First-principles data

compound, system, theory, change of the net moment by a vacancy [μB]
coldwellite (Pd3Ag2S), neutral S vacancy defect, r²SCAN, 0.00